Calculated properties

HSE06@PBE gives ordered Hf₀.₂₅Zr₀.₇₅S₂ in No. 6 a theoretical lowest direct bandgap of 2.097 eV.